Relaxed structures from a DFT study of the reaction Mo(C6H6)2* → Mo(cyclo[CCHCHCHCHCH])(C6H6)* + H* on Si-terminated tetragonal MoSi2(112) precovered with 1.2 C6H6 per nm²

They can include metastable forms and reference structures, such as a clean host or a free molecule. Learned potentials proposed many of the starting structures, and made any amorphous part.

A slab (C12H12Mo32Si80), relaxed in rev-vdW-DF2 with the first 64 atoms held:
136
Lattice="12.8556 0 0 -0.0108 12.8556 0 0 0 27.5" pbc="T T F"
Si 0.033 0.033 6
Si 6.461 0.033 6
Si 3.244 3.247 6
Si 9.672 3.247 6
Si 0.028 6.461 6
Si 6.456 6.461 6
Si 3.239 9.675 6
Si 9.667 9.675 6
Si 4.03 0.817 6.673
Si 10.458 0.817 6.673
Si 0.814 4.031 6.673
Si 7.242 4.031 6.673
Si 4.025 7.245 6.673
Si 10.453 7.245 6.673
Si 0.808 10.459 6.673
Si 7.236 10.459 6.673
Mo 1.63 1.631 7.321
Mo 8.058 1.631 7.321
Mo 4.841 4.845 7.321
Mo 11.269 4.845 7.321
Mo 1.624 8.059 7.321
Mo 8.052 8.059 7.321
Mo 4.836 11.273 7.321
Mo 11.263 11.273 7.321
Si 5.657 2.445 7.968
Si 12.085 2.445 7.968
Si 2.44 5.659 7.968
Si 8.868 5.659 7.968
Si 5.652 8.873 7.968
Si 12.079 8.873 7.968
Si 2.435 12.087 7.968
Si 8.863 12.087 7.968
Si 0.015 0.015 8.641
Si 6.443 0.015 8.641
Si 3.226 3.229 8.641
Si 9.654 3.229 8.641
Si 0.01 6.443 8.641
Si 6.438 6.443 8.641
Si 3.221 9.657 8.641
Si 9.649 9.657 8.641
Mo 4.042 0.829 9.289
Mo 10.47 0.829 9.289
Mo 0.826 4.043 9.289
Mo 7.253 4.043 9.289
Mo 4.037 7.257 9.289
Mo 10.465 7.257 9.289
Mo 0.82 10.471 9.289
Mo 7.248 10.471 9.289
Si 1.642 1.643 9.937
Si 8.069 1.643 9.937
Si 4.853 4.857 9.937
Si 11.281 4.857 9.937
Si 1.636 8.071 9.937
Si 8.064 8.071 9.937
Si 4.847 11.285 9.937
Si 11.275 11.285 9.937
Si 5.639 2.427 10.609
Si 12.066 2.427 10.609
Si 2.422 5.641 10.609
Si 8.85 5.641 10.609
Si 5.633 8.855 10.609
Si 12.061 8.855 10.609
Si 2.417 12.069 10.609
Si 8.845 12.069 10.609
Mo 0.021 0.027 11.235
Mo 6.449 0.027 11.235
Mo 3.234 3.236 11.267
Mo 9.662 3.236 11.267
Mo 0.018 6.443 11.252
Mo 6.445 6.444 11.252
Mo 3.219 9.652 11.257
Mo 9.647 9.651 11.257
Si 0.79 4.039 11.848
Si 7.218 4.039 11.848
Si 4.023 7.231 11.841
Si 10.452 7.231 11.842
Si 4.031 0.814 11.868
Si 10.458 0.814 11.869
Si 0.812 10.451 11.864
Si 7.24 10.45 11.864
Si 1.663 1.623 12.699
Si 8.092 1.622 12.699
Si 4.856 11.277 12.744
Si 11.285 11.276 12.743
Si 4.846 4.847 12.767
Si 11.272 4.848 12.768
Si 1.611 8.067 12.759
Si 8.037 8.068 12.757
Mo 2.406 12.054 13.129
Mo 8.834 12.052 13.129
Mo 5.627 2.39 13.175
Mo 12.053 2.39 13.176
Mo 2.398 5.62 13.174
Mo 8.825 5.622 13.174
Mo 5.611 8.849 13.152
Mo 12.041 8.848 13.152
Si 0.111 0.066 13.819
Si 6.539 0.065 13.82
Si 3.303 3.188 13.877
Si 9.729 3.188 13.877
Si 0.024 6.448 13.853
Si 6.45 6.449 13.854
Si 3.207 9.717 13.87
Si 9.636 9.716 13.87
Si 0.938 3.781 14.298
Si 7.364 3.783 14.299
Si 3.939 7.27 14.289
Si 10.365 7.273 14.288
Si 4.17 0.472 14.496
Si 10.598 0.465 14.497
Si 0.644 10.524 14.469
Si 7.069 10.523 14.469
C 4.593 0.11 16.442
C 11.017 0.099 16.443
C 0.293 10.93 16.421
C 6.711 10.927 16.42
C 0.56 12.372 16.648
C 6.987 12.366 16.648
C 6.018 0.45 16.664
C 12.439 0.448 16.666
C 5.284 10.587 16.665
C 11.724 10.58 16.669
C 4.309 11.519 16.673
C 10.743 11.506 16.674
H 6.279 1.501 16.805
H 12.693 1.501 16.808
H 5.033 9.535 16.827
H 11.48 9.527 16.831
H 3.276 11.212 16.847
H 9.712 11.192 16.85
H 1.595 12.693 16.778
H 8.025 12.681 16.778
H 3.91 0.769 17.004
H 10.329 0.754 17.004
H 0.99 10.274 16.969
H 7.402 10.265 16.97
